DFT results

Crystal, Space group, System, Functional, Result
P₄Se₃ (tetraphosphorus triselenide), R3m, "temperature: 600, bands: hse06, carriers: holes, doping: 21", "AMSET (r²SCAN's bands fitted to HSE06's, with spin-orbit coupling)", rate at which polar phonons scatter holes in the pure crystal at 600 K 37.7 per ps
TcF₄ (technetium(IV) fluoride), I4/mmm, temperature: 300, Boltzmann equation in r²SCAN+rVV10, "mean width of the phonons, as a share of their frequency, at 300 K by the Boltzmann equation in r2SCAN 2.52 %; share of the lattice thermal conductivity that is tunnelling between modes at 300 K by the Boltzmann equation in r2SCAN 4.40 %"
AlPSi₂, R3m, "temperature: 300, grain: 20", r²SCAN+rVV10, lattice thermal conductivity along c at 300 K by the Boltzmann equation in r2SCAN 88.66 W/(m K)
Ba₂KN₁₁Si₂V₄, P4bm, -, DFT (r2SCAN), calculated least direct gap 1.23 eV